Calculated properties

[LDA] Sr2AsH [P4/mmm], -2% biaxial strain in the (001) plane (remark: doubtful): electronic density of states near the Fermi level (within about 0.2 eV) = 0.026 states/eV per atom
[LAK] YAl5N6 [P2/m]: calculated lowest direct bandgap = 2.672 eV
[PBE+U] La₈Ni₂Cr₂O₁₇ [C2]: magnetic moment per atom = 0.34 μ_B/atom
[HSE06] zinc-blende FeO (remark: not the ground state): calculated bandgap energy = 0.00 eV
[rSCAN] HfZrO₄ [I-4m2]: calculated lowest direct bandgap = 4.863 eV
[PBEsol] W₃Mo₅N₈ [P-3m1], at p = 12 GPa: electronic density of states near the Fermi level (within about 0.4 eV) = 0.358 states/eV per atom
[rev-vdW-DF2] Al3B5N8 [Pmm2], at 1 GPa: electron band mass = 0.77 m_0
[PBE] MgZnO₂ [R-3m], under biaxial strain of -1.5% in the (0001) plane: unit-cell edge length a = 2.997 Å, c-axis length = 14.94 Å, density = 5.218 g cm⁻³, average nearest-neighbor distance = 2.119 Å, d_min(Mg–first shell) = 2.107 Å, distance from magnesium to the furthest atom in its first coordination sphere = 2.107 Å
[revPBE+D3(BJ)] Sn₂CGe [Cm] (remark: doubtful: it includes the strain energy of another functional's geometry): E_form = 0.51 eV atom⁻¹
[PBE] Ni2MoWSi8 [C222]: E_form = -0.03 eV atom⁻¹
[AM05] rock-salt ZnTe [Fm-3m]: E_form = -0.12 eV atom⁻¹ [expt.: ZnTe (F-43m): formation enthalpy = -117.6 kJ/mol]
[PBE+D3(BJ)] tetradymite-type Sb₂SeTe₂, under biaxial strain of -2% in the (0001) plane: E(ε) − E(0) = 6.154 meV per atom, avg. in-plane stress (+ = tension) = -1.679 GPa